DFT results

[MACE-MPA-0 (machine-learned potential)] In3GaBP2As3 (space group C2): heat of formation = -0.10 eV per atom
[BEEF-vdW] (110) L10 VRh surface, 9.5 Å film: E_vac − E_F = 4.70 eV
[PBEsol] ZrV3C4 (space group R-3m), (11-20) surface, 6.0 Å film: surface energy σ = 3.10 J/m²
[PBEsol] Mn3CoAl4 (space group P4/mmm): electronic density of states near the Fermi level (within about 0.4 eV) = 0.550 states/eV per atom, spin polarization P close to the Fermi level = -29.82 %, maximum spin magnetic moment on a single atom = 2.248 Bohr magnetons
[r²SCAN] AcAuAsH (space group P3m1): calculated maximum bandgap in the neighbourhood of the Fermi energy = 0.210 eV, calculated gap between the highest occupied and lowest unoccupied levels = 0.210 eV
[HSE06] ScIn2Al3N6 (space group Cm), Hg_Al (site 2 of 3), 1 in 9: calculated maximum bandgap in the neighbourhood of the Fermi energy = 1.406 eV, calculated gap between the highest occupied and lowest unoccupied levels = 0.453 eV, total spin magnetic moment of the cell = 1 Bohr magnetons, maximum spin magnetic moment on a single atom = 0.356 Bohr magnetons
[r²SCAN] HgCdSTe (space group R3m), neutral V_Te, 28-atom cell, from the pure elements (remark: doubtful): ΔE_f = 1.32 eV
[BEEF-vdW] Si8Ge5Sn3 (space group P1), neutral V_Si (site 3 of 8), 32-atom cell: electronic density of states near the Fermi level (within about 0.4 eV) = 0.174 states/eV per atom
[HSE03] Au2Ag (space group I41/amd), neutral Au_i, 24-atom cell: electronic density of states near the Fermi level (within about 0.4 eV) = 0.241 states/eV per atom
[PBEsol] BaGa5, (10-10) thin film, about 8 Å thick: a-axis lattice constant = 4.555 Å, b-axis lattice constant = 7.243 Å, average nearest-neighbor distance = 2.753 Å, vertical distance between the top and bottom atoms = 6.369 Å
[PBEsol] Ca2Cu3Al (space group P63/mmc): calculated band gap = 0.00 eV
[PBEsol] Ba2SiS4 (space group P21/m): calculated band gap = 2.94 eV
[r²SCAN] Y2Fe3Al (space group R-3m), neutral Fe-on-Al antisite, 24-atom cell (remark: doubtful): total spin magnetic moment of the cell = 23.97 Bohr magnetons
[r²SCAN] CdZnSiGeAs4 (space group I-4): a-axis lattice constant = 5.780 Å, lattice parameter c = 11.14 Å
[r²SCAN] Mg2PdBi (space group P4/mmm), neutral V_Pd, 32-atom cell: electronic density of states near the Fermi level (within about 0.4 eV) = 0.332 states/eV per atom
[BEEF-vdW] (100) SrAuAs surface (space group I41md), 8.8 Å film: electronic density of states near the Fermi level (within about 0.2 eV) = 0.341 states/eV per atom